With GW (G₀W₀@PBEsol), we obtain for GeSiO₄ [Cmmm, #65] (biaxial ε∥ = +1%, (001) plane) a theoretical band gap of 5.40 eV.

Calculations on Pt₄Bi₇Sb [R3, #146] (+1.6% biaxial (0001) strain at constant perpendicular cell length) with PBEsol yield a mean distance to the nearest neighbour of 2.773 Å, a shortest distance from Sb to its first shell of neighbours of 2.716 Å and a longest distance from Sb to its first shell of neighbours of 3.000 Å.

Calculations on ZrVC2 [C2/m] (-0.8% uniaxial strain along [100]) with r²SCAN yield a lattice constant a of 10.33 Å, a lattice constant b of 3.158 Å, a lattice constant c of 5.456 Å, a density of 6.290 g/cm³, a mean distance to the nearest neighbour of 2.171 Å and a shortest distance from C to its first shell of neighbours of 2.127 Å.

Calculations on TiWNi2 [P4/mmm] with PET-OMat-S (machine-learned potential) yield an elastic constant C44 of 101.6 GPa, a Poisson's ratio (Hill average) of 0.337, a longitudinal speed of sound in a polycrystal of 5.113 km/s, a transverse speed of sound in a polycrystal of 2.536 km/s and an elastic Debye temperature of 357.6 K.

Calculations on a sheet of HfNBr (+2% biaxial strain in its plane) with revTPSS yield an electron affinity of 4.33 eV.

With LAK, we obtain for AsTaO4 [Cmmm] a theoretical smallest direct gap of 1.521 eV.

With PBEsol, we obtain for TiPtSi [Pnma, #62] (biaxial ε∥ = -1%, (010) plane) a longest distance from Si to its first shell of neighbours of 2.753 Å and a strain normal to the (010) plane of 0.977 %.

With MACE-MPA-0 (machine-learned potential), we obtain for Ba₂NbSnO₆ [P4/mmm, #123] a shear modulus (Hill average) of 74.51 GPa, a Young's modulus (Hill average) of 181.9 GPa, an elastic constant C11 of 221.6 GPa, an elastic constant C12 of 58.55 GPa, an elastic constant C13 of 52.45 GPa and an elastic constant C33 of 207.1 GPa.

Calculations on In₂AlP₂Sb [Imm2, #44] with AM05 yield a theoretical smallest direct gap of 0.378 eV.

Calculations on ZrCl4 [P2/c] (+1.2% shear strain between [001] and [010]) with PBE+D3(BJ) (remark: doubtful) yield an electron effective mass of 3.06 electron masses.

Calculations on NbWS3Te [P3m1] (-2% biaxial strain in the (0001) plane) with rev-vdW-DF2 yield a density of states within about 0.2 eV of the Fermi level of 0.424 states/eV per atom.

With SevenNet-l3i5 (machine-learned potential), we obtain for Zn3SSeTe [P3m1] (-1.5% biaxial strain in the (11-20) plane) an energy relative to the unstrained cell of 2.775 meV/atom and a mean in-plane stress, positive in tension of -1.204 GPa.

With GFN1-xTB (tight binding), we obtain for In₃GaN₃As [P3m1, #156] (sheared by +1.5% between the [0001] and [112̄0] axes) (remark: without LO-TO splitting) a highest zone-center phonon of 450 cm⁻¹.

With PBE, we obtain for CdMgZn₂Se₄ [P4̄2m, #111] (biaxial ε∥ = +1.6%, (110) plane) (remark: without LO-TO splitting) a highest zone-center phonon of 275 cm⁻¹.

With LDA, we obtain for LaY [P-6m2] (at 4 GPa) a lattice constant a of 3.443 Å, a lattice constant c of 5.584 Å, a density of 6.599 g/cm³, a mean distance to the nearest neighbour of 3.427 Å, a shortest distance from Y to its first shell of neighbours of 3.427 Å and a longest distance from Y to its first shell of neighbours of 3.443 Å.

Calculations on Mg2Cd3Zn3O8 [P3m1] (-1.2% biaxial strain in the (11-20) plane) with SevenNet-0 (machine-learned potential) yield a volume of 13.9 Å³ per atom.

With rev-vdW-DF2, we obtain for Ge₂Si₃C₃Sn₂ [P3m1, #156] (biaxial ε∥ = +1%, (0001) plane) a strain normal to the (0001) plane of -0.311 %.

With LDA, we obtain for Ga₂Ta₃ [P4/mbm, #127] a volume of 15.9 Å³ per atom.

With r²SCAN+rVV10, we obtain for CdGa₂As₂ [Cmmm, #65] a theoretical band gap of 0.00 eV.

Calculations on Cu₂InGaSe₄ [I4̄, #82] (biaxial ε∥ = +1.5%, (110) plane) with PET-OMAD-S+D3(BJ) (machine-learned potential) yield an energy relative to the unstrained cell of 3.397 meV/atom and a mean in-plane stress, positive in tension of 1.642 GPa.

Calculations on IrNi₃Si₄ [Pm, #6] (biaxial ε∥ = +0.75%, (010) plane) with GFN1-xTB (tight binding) (remark: doubtful: it relaxed to a cell whose proportions differ from the given one's by over 8%) yield a volume of 14.3 Å³ per atom.

With PBE, we obtain for Cr12B3As2P4 [Pm] a lattice constant a of 9.130 Å, a lattice constant b of 3.388 Å, a lattice constant c of 9.135 Å and a β of the conventional cell of 119.9 °.

Calculations on L12 Fe₃Ni [Pm3̄m, #221] with PBE (remark: doubtful: it includes the strain energy of another functional's geometry) yield a formation energy of 0.09 eV per atom.

With PET-OMat-S (machine-learned potential), we obtain for CoPdB [Fmmm] a volume of 10.5 Å³ per atom.